Computed values

We ran LAK on r2SCAN geometries on an O atom (bonded to 2 In, 1 Ga and 1 Zn at 1.87 to 2.37 Å) in amorphous indium gallium zinc oxide with an atomic ratio of In:Ga:Zn = 3:1:1 (non-defective cell, melt-quench realization 3) (remark: such values missed their lab check; a learned potential made the glass) and found that its nuclear quadrupole coupling constant C_Q of ¹⁷O is 3.62 MHz.

When an O atom (bonded to 3 In and 1 Ga at 1.86 to 2.29 Å) in low-density amorphous InGaZnO4 (5.53 g/cm³) (non-defective cell, melt-quench realization 1) is calculated with LAK on r2SCAN geometries (remark: such values missed their lab check; a learned potential made the glass), the nuclear quadrupole coupling constant C_Q of ¹⁷O is -2.38 MHz.

We ran B2GP-PLYP-D3(BJ)//ωB97X-D3(BJ) on the process e⁻ + CHF2CF2 → CHF2 + CF2⁻ (dissociative attachment, gas phase) (parent molecule: 1,1,2,2-tetrafluoroethyl radical) (remark: not checked against measurements) and found that its 0 K thermochemical threshold energy is 2.10 eV.

When an adlayer of C6H6 on Si-terminated C49-TiSi2(021) (axes a < c < b) (1.9 nm² cell) is calculated with rev-vdW-DF2 (remark: at best metastable in rev-vdW-DF2), the φ (coverage 2.6 nm⁻²) is 4.37 eV and the average Bader charge per adsorbate at a coverage of 2.6 nm⁻² is -0.23 e.

We ran RPBE//r2SCAN+rVV10 on the reaction NH2* + aniline → NHPh* + NH3 (surface group's replacement) on amorphous Si3N4 with 4.3 NH2 and 4.3 NH per nm² (in-plane supercell area of 1.16 nm²) (remark: not checked against measurements; its edge-sharing tetrahedra may be unusually reactive; one patch of a glass that a learned potential made) and found that its reaction energy with reactants and products at infinite separation is 0.14 eV, its ΔE (separated reactants → adsorbed products, before desorption) is 0.05 eV and its desorption energy E_des of the gaseous product is 0.09 eV.

When the etch step (*Si)SiF3 + HF(g) → *SiH + SiF4(g) (HF breaking the last Si-Si back bond; once the site has reacted with 2 HF) on Si0.5Ge0.5(100)-(2×1):H (one H per dimer atom) (Si site with initial bond lengths Si–F 1.58, 1.59, 1.59 Å and Si–Si 2.33 Å, 2.33 Å bond cleaved, 1.22 nm² cell) is calculated with transition-state theory on rev-vdW-DF2//r2SCAN+rVV10 (remark: r2SCAN+rVV10 missed its lab check on barriers; one random arrangement of the alloy), the log10 of the forward rate per vacant site (s⁻¹) from the gas at a reactant partial pressure of 1 Torr and 25 °C is -15.6, the log10 of the forward rate per vacant site (s⁻¹) from the gas at a reactant partial pressure of 1 Torr and 250 °C is -7.7, the log10 of the forward rate per vacant site (s⁻¹) from the gas at a reactant partial pressure of 1 Torr and 600 °C is -3.4, the log₁₀[k(25 °C)/s⁻¹] for reaction from the adsorbed complex is -9.3 and the log₁₀[k(250 °C)/s⁻¹] for reaction from the adsorbed complex is -0.1.

When an O atom (bonded to 3 In and 1 Zn; 3.24 Å from the defect) at an O vacancy (charge 0; the missing O was bonded to 1 In and 3 Zn; nearest metals Zn at 1.5 Å, Zn at 1.7 Å, Zn at 1.7 Å, Zn at 2.7 Å and In at 3.0 Å) in amorphous indium-zinc oxide (1:1 In:Zn) is calculated with LAK on r2SCAN geometries (remark: such values missed their lab check; a learned potential made the glass; it may ionize in a larger cell; includes a lasting rearrangement of the glass), the nuclear quadrupole coupling constant C_Q of ¹⁷O is -2.42 MHz.

We ran r2SCAN+rVV10 on a loss peak (mostly the O-H stretch of weakly hydrogen-bonded OH bonded to Si; the higher in wavenumber of 2 such) in the infrared difference spectrum (after less before, reacting groups only, field normal to the surface, 20 cm-1 line width) of the step O-H* + O-HfCl3* → (O)2HfCl2* + HCl (earlier: HfCl4 binds at O-H and loses Cl as HCl) on amorphous SiO2 with 4.1 OH per nm² (1.5 nm² cell) (remark: such values missed their lab check in r2SCAN+rVV10; one small patch, and a learned potential made the glass; the product may have lower forms) and found that its vibrational frequency in the harmonic approximation is 3750 cm-1.